{"compound": "appearance of H⁺ from gaseous CH2SiH3 under electron impact (co-products: SiH3CH + 2 e⁻)", "system": "parent molecule: silylmethyl radical", "method": "CCSD(T)//ωB97X-D3(BJ)", "remark": "not checked against measurements", "thermodynamic threshold (T = 0 K) [eV]": 17.99}
{"compound": "electron-attachment-induced OH loss from gas-phase W(OH)3 giving W(OH)2⁻", "method": "PBE0-D3(BJ)//ωB97X-D3(BJ)", "remark": "not checked against measurements; a ground state's spin is unsure", "thermodynamic threshold (T = 0 K) [eV]": 3.92}
{"compound": "CO2 on Al/Ni-terminated NiAl(110) with 4.3 preadsorbed CO per nm²", "system": "periodic surface cell of 0.94 square nanometres", "method": "r²SCAN+rVV10//rev-vdW-DF2", "remark": "the same calculation in rev-vdW-DF2 missed its lab check on clean surfaces", "adsorption energy E_ads (negative = bound) [eV]": -0.91, "change in adsorbate binding energy from the clean surface (positive = weakened, negative = strengthened) [eV]": -0.03}
{"compound": "CCHCHC* → CCHCC* + H* on Mo(110)", "method": "r²SCAN+rVV10//rev-vdW-DF2", "remark": "the same calculation in rev-vdW-DF2 missed its lab check", "transition-state energy relative to the adsorbed reactant [eV]": 1.00}
{"compound": "adsorbate-free Pt (111) facet", "system": "Cl atom (bonded to 3 Pt of the surface; one of 2 alike) of the adsorbed product of the step MoO2Cl* → MoO2* + Cl* (earlier: MoO2Cl2 dissociates at its bond to Cl), at a coverage of 0.94/nm²", "method": "RPBE ΔSCF on r²SCAN+rVV10 geometries", "remark": "not checked against measurements; the program warned about the relaxation's electronic state; the product may have lower forms", "Cl 2p3/2 binding energy plus the adsorbate-free surface's work function minus the 2p3/2 binding energy of Cl bonded to Mo in gaseous MoO2Cl2 [eV]": -2.47}
{"compound": "Ge:Sb (Fd-3m, 3.12 at.% substitutional, N_Sb = 1.4×10²¹ cm⁻³)", "system": "periodic dopants in the neutral charge state, undoped r2SCAN lattice vectors, spin-orbit effects omitted, bottom of the conduction band taken at L", "method": "LAK on r²SCAN geometries", "remark": "the same calculation in HSE06 missed its lab check", "calculated electron-induced band gap change in the pristine host (jellium model, equal carrier density) [eV]": -0.013}
{"compound": "gaseous WCp(NO)", "system": "name: (cyclopentadienyl)(nitrosyl)tungsten", "method": "B2GP-PLYP-D3(BJ)//ωB97X-D3(BJ)", "remark": "not checked against measurements; a ground state's spin is unsure", "vertical ionization potential [eV]": 6.75, "adiabatic ionisation potential (AIP) [eV]": 6.60}
{"compound": "Lu-doped wurtzite Ga0.75Sc0.25N with Lu on 12.5% of cation sites", "system": "stress-free, single Ga30Sc12Lu6N48 special quasirandom structure, lowest-barrier path found without constraints for polarization reversal in 48 formula units", "method": "HSE06 on r²SCAN+rVV10 geometries", "calculated E_gap (at the transition state) [eV]": 3.04}
{"compound": "amorphous In-Zn oxide (In:Zn = 1:3)", "system": "O atom (bonded to 2 In and 1 Zn; to 2 In and 2 Zn without the defect; 2.44 Å from the defect) at an O vacancy holding two H (charge +2; as one H on metal and a hydroxyl; the missing O was bonded to 2 In and 2 Zn; nearest metals Zn at 1.8 Å, Zn at 2.3 Å, In at 2.5 Å, In at 2.6 Å and Zn at 2.8 Å)", "method": "LAK on r²SCAN geometries", "remark": "such values missed their lab check; a learned potential made the glass", "¹⁷O C_Q [MHz]": 4.26}
{"compound": "amorphous InGaZnO4", "system": "O atom (bonded to 1 In, 2 Ga and 1 Zn; 3.29 Å from the defect) at an O vacancy holding one H (charge -1; as H on metal; the missing O was bonded to 2 In and 1 Ga; nearest metals Ga at 2.1 Å, Ga at 2.3 Å, In at 2.6 Å, In at 2.8 Å and In at 3.5 Å)", "method": "DFT-r2SCAN", "remark": "such values missed their lab check; a learned potential made the glass; it may ionize in a larger cell; metals trap two of the electrons, and in HSE06 such forms are almost never as stable as charge +1; the sign means little, as η is near 1", "¹⁷O C_Q [MHz]": 3.89, "quadrupolar asymmetry parameter ηQ": 0.96}
{"compound": "PSG with a 1:8 P:Si atomic ratio (modeled as Si32P4O74)", "system": "reaction P=O + HF → P(F)-OH of one molecule with one P=O bond, at one 1.46 Å bond chosen for a low-energy saddle point, where the P under attack has 4 O neighbours and the O of the double bond has 1 P", "method": "transition-state theory on r²SCAN+rVV10", "remark": "not checked against measurements; the glass is a bond-switching model; other bonds change too; the highest of 2 saddles; rough, as the saddle's unstable mode wasn't resolved; no tunnelling or back reaction", "log10 of the frequency factor in s⁻¹ at 25 °C, zero-point term included": 11.9, "log10 of the reaction rate constant k in s⁻¹ at 400 °C, starting from the molecular precursor state beside the bond": 7.2, "base-10 logarithm of the per-bond reaction rate in s⁻¹ under equilibrium with the gas phase (p = 1 bar, T = 400 °C)": 4.3, "log10 of the frequency factor in s⁻¹ at 400 °C, zero-point term included": 12.1, "log10 of the reaction rate constant k in s⁻¹ at 900 °C, starting from the molecular precursor state beside the bond": 9.4, "base-10 logarithm of the per-bond reaction rate in s⁻¹ under equilibrium with the gas phase (p = 1 bar, T = 900 °C)": 4.6}
{"compound": "pseudomorphic Ni film on Rh(100)", "system": "θ = 2 ML", "method": "r²SCAN+rVV10", "Φ [eV]": 4.79, "shortest interfacial bond length to substrate Rh [Å]": 2.59, "atoms-in-molecules (AIM) charge per atom of the first layer [e]": 0.10, "unsigned Hirshfeld spin moment per atom in the outermost layer [μB]": 0.87, "surface d-band center vs. EF, top layer [eV]": -1.52}
{"compound": "Al1 Ru1", "space_group": "Pm-3m, #221", "system": "hydrogen interstitial defect, ground-state configuration, H adjacent to 2 Ru and 2 Al, H2 gas as the H reservoir", "method": "PBEsol on rescaled r²SCAN geometries", "remark": "not checked against measurements", "energy of solution ΔE_sol (ZPE not included) [eV]": 0.22, "impurity solution energy after r2SCAN zero-point correction [eV]": 0.33}
{"compound": "Cu2O(100) with 5.6 bridging OH per nm² (a model of copper's native oxide)", "system": "reaction [C2H3O2]* + Ru(EtCp)2 → EtCp* + [C2H3O2]Ru(EtCp)* (Ru(EtCp)2 = bis(ethylcyclopentadienyl)ruthenium) at a full inhibitor layer of acetic acid (bound by AcOH + OH* → C2H3O2* + H2O; 5.6 per nm²), less one molecule per cell,, 1.43 nm² cell, gas at 10 Pa", "method": "transition-state theory on optB88-vdW//r²SCAN+rVV10", "remark": "not checked against measurements; from a constrained structure, not a true saddle; the constraint may raise the top; the product can fall back, so it assumes a further step that takes 1 s; with estimated vibrations", "log10(r_net / s⁻¹) per site at 150 °C, competing reactions neglected": -38.4, "log10(r_net / s⁻¹) per site at 250 °C, competing reactions neglected": -33.9, "log10(r_net / s⁻¹) per site at 350 °C, competing reactions neglected": -30.8}
{"compound": "the reaction CH3C* → CH3* + C* on Al/Sc-terminated Al3Sc(111)", "method": "RPBE//rev-vdW-DF2", "transition-state energy relative to the adsorbed reactant [eV]": 1.82}
{"compound": "4H-SiC", "space_group": "P63mc", "system": "interstitial B, 4H polytype, charge +1, no free-carrier scattering, 1e20 defects/cm³, averaged over directions", "method": "PBEsol (partly with r²SCAN force constants) + T-matrix and Boltzmann transport", "remark": "the same calculation in r2SCAN missed its lab check on dopants that give free carriers; the defect's scattering is probably a little low; from a small supercell, whose images affect the defect strongly", "κph at T = 200 K [W/(m K)]": 506, "κph at T = 400 K [W/(m K)]": 184, "κph at T = 600 K [W/(m K)]": 117}